Simulation summary

## trigonal ordered Ta0.5Nb1.5VN3 (P3m1, No. 156)
DFT (PBE) results
density of states within about 0.4 eV of the Fermi level: 0.179 states/eV per atom

## Se2S7 (P1)
PBE+D3(BJ) results
remark: doubtful
hole mass (harmonic mean over directions): 0.586 m_e

## Cd3SSe2 (Cmc21), (110) surface, 4.2 Å film
DFT (PBE) results
electron affinity: 3.80 eV

## FeOF (Pmn21), neutral O vacancy, 24-atom cell, from the pure elements
DFT (PBEsol) results
remark: doubtful
formation energy: 3.59 eV

## WMoS2Se2 (P-6m2), neutral Mo vacancy, under -1.5% of biaxial strain in the (0001) plane (on the ordered crystal's own axes), 24-atom cell
GFN1-xTB (tight binding) results
theoretical gap between filled and empty levels: 0.000 eV

## ZnS, (10-10) slab, ~10 Å thick, outermost S replaced by Se
DFT-LDA results
ionization potential: 5.80 eV

## monoclinic GaIn5Se6 (Cm, No. 8)
PBE+D3(BJ) results
mean electron effective mass: 0.07 electron masses

## triclinic SbAsP2 (P1, No. 1), two-dimensional crystal, 1 ML
HSEsol results
theoretical band gap: 0.93 eV

## monoclinic Ni2Fe (P2/m, No. 10), (001) surface, film 6.0 angstroms in thickness
EAM (force field) results
surface energy: 1.72 J/m²

## ScN, (001) film, about 11 Å thick
DFT-LDA results
theoretical band gap: 0.00 eV

## rhombohedral ordered AlP0.5As0.5 (R3m, No. 160)
DFT (PBEsol) results
lattice constant a: 3.945 Å
lattice constant c: 19.33 Å
density: 3.057 g/cm³
mean distance to the nearest neighbour: 2.395 Å
shortest distance between two atoms: 2.373 Å

## rocksalt LiCl (Fm-3m, No. 225), (001) surface, film 7.6 angstroms in thickness
DFT (PBEsol) results
surface energy: 0.18 J/m²

## trigonal PtK2F6 (P-3, No. 147), neutral H interstitial, 27-atom supercell
PBE0@PBE results
theoretical widest gap near the Fermi level: 3.847 eV
theoretical gap between filled and empty levels: 3.847 eV
net spin moment of the cell: 1 μB
largest spin moment on one atom: 0.655 μB

## tetragonal InTlSe2 (I4/mcm, No. 140), (101) surface, film 7.6 angstroms in thickness
hybrid DFT (HSE06) results
ionization potential: 5.18 eV

## Ga3AlN4 (Cm)
DFT-LDA results
formation energy: -1.07 eV per atom

## NiAs-type NiTe, (11-20) surface, film 6.0 angstroms in thickness
DFT (r2SCAN) results
surface energy: 0.51 J/m²

## Sn2SSe (Pmc21), sheet, 3 layers
revTPSS results
theoretical band gap: 0.76 eV

## NbCd3, (111) film, about 12 Å thick, with Pb for the outermost Cd
DFT (r2SCAN) results
work function: 3.87 eV

## cubic ordered Cd0.25Hg0.75Te (P-43m, No. 215), neutral vacant Hg site, 32-atom supercell, elemental reference states
PET-OMat-S+D3(BJ) (machine-learned potential) results
formation energy: 1.22 eV

## InGa3Al2N6 (Cm), neutral Al vacancy (site 2 of 2), 36-atom cell
DFT (PBEsol) results
net spin moment of the cell: 2.993 μB
largest spin moment on one atom: 0.449 μB

## rutile GeO2, N at the O position, 1 in every 16 substituted
DFT (PBEsol) results
net spin moment of the cell: 0.999 μB
largest spin moment on one atom: 0.563 μB

## monoclinic TiGe2O6 (C2, No. 5), (001) surface, film 5.8 angstroms in thickness
DFT (r2SCAN) results
theoretical band gap: 2.83 eV

## trigonal AlGa2N3 (P3m1, No. 156), (11-20) surface, film 6.4 angstroms in thickness
r2SCAN+rVV10 results
ionization potential: 6.01 eV

## SnGe2 (C2/m), (001) surface, 10.8 Å film, hydrogen-capped
DFT (PBEsol) results
ionization potential: 4.54 eV